Calculated properties

According to PBEsol+SOC, Ti2Br5Cl [Amm2] (on the lattice of Zr2Br5Cl) has a theoretical electronic band gap of 0.00 eV.
Measurements on Zn2GeO4 (R-3) find a band gap of 4.68 eV. At the r2SCANh level, Zn2GeO4 [I-42d] shows a theoretical electronic band gap of 3.46 eV.
According to MS0, orthorhombic PdNi2CoIn2 [Cmmm, #65] has a theoretical electronic band gap of 0.00 eV.
According to LMBJ, tetragonal SrMg2P2 [I4/mmm, #139] has a theoretical electronic band gap of 1.26 eV.